Simulation summary

Calculations on CsRbSeF6 (P3m1) with r2SCAN meta-GGA yield an E_form of -2.40 eV/atom.
Calculations on Cr4Pt15Cu (P4/mmm) with r2SCAN meta-GGA yield an E_form of -0.29 eV/atom.
With r2SCAN meta-GGA, we obtain for La3Rh2Zn2Si4 (Immm) an E_form of -0.82 eV/atom.
With r2SCAN meta-GGA, we obtain for In2WO6 (P2/c) an E_form of -2.04 eV/atom.
With r2SCAN+rVV10, we obtain for FrAgCl3 (Pm-3m) an E_form of -1.38 eV/atom.
Calculations on Sr3Pd2Au2Ge4 (Immm) with r2SCAN meta-GGA yield an E_form of -0.75 eV/atom.
With r2SCAN+rVV10, we obtain for C23H30O9 (P1) an E_form of -0.32 eV/atom.
Calculations on Ca2RhGa2 (C2/m) with r2SCAN meta-GGA yield an E_form of -0.65 eV/atom.
With r2SCAN+rVV10, we obtain for Ba7P3N (Cmcm) an E_form of -1.00 eV/atom.
Calculations on Y4AuC2Sb (P-6m2) with r2SCAN meta-GGA yield an E_form of -0.71 eV/atom.
Calculations on C8H16MnN8O6 (P21/c) with r2SCAN+rVV10 yield an E_form of -0.45 eV/atom.
Calculations on Ru2NbAl (Fm-3m) with r2SCAN meta-GGA yield an E_form of -0.75 eV/atom.